Calculated properties

Compound  Space group  Functional  Result
MgNi2TeO6  P21/c  HSE06  calculated least direct gap 4.06 eV; calculated band gap with spin-orbit coupling 4.04 eV
NpCl2F2  No. 2  HSE06  calculated least direct gap 3.34 eV
MnBr2Cl2  No. 15  HSE06  calculated least direct gap 0.99 eV
Rb2PaU3O12  No. 166  HSE06  calculated least direct gap 1.82 eV
Mn3NpO6F2  C2/m  r2SCAN+U  calculated least direct gap 1.03 eV; calculated band gap with spin-orbit coupling 0.81 eV
K2SiN2  Ibam  HSE06  calculated least direct gap 3.52 eV; calculated band gap with spin-orbit coupling 3.22 eV
SrTeS3  No. 62  r2SCAN+rVV10  calculated least direct gap 2.25 eV; calculated band gap with spin-orbit coupling 1.88 eV
LiRhGeO4  No. 74  r²SCAN  calculated least direct gap 2.13 eV
CsNa2CuCl4  No. 63  HSE06  calculated least direct gap 4.32 eV; calculated band gap with spin-orbit coupling 4.24 eV
Rb3KNp2Se6  No. 12  r2SCAN+rVV10  calculated least direct gap 1.03 eV; calculated band gap with spin-orbit coupling 0.80 eV
CrTiNbO6  P42nm  HSE06  calculated least direct gap 3.43 eV
Li4TlBr5  No. 156  HSE06  calculated least direct gap 3.45 eV; calculated band gap with spin-orbit coupling 2.97 eV; calculated least direct gap with spin-orbit coupling 3.16 eV